3C-gallium phosphide was studied in r2SCAN, where its rigidity modulus equals 58 GPa and its Young's modulus equals 142 GPa. In the lab, it shows a shear modulus of 56.5 GPa and a Young's modulus of 140 GPa.
Within r2SCAN, Mg2Si2SbP3 [C2, monoclinic] is found to have a rigidity modulus of 33 GPa and a Young's modulus of 84 GPa.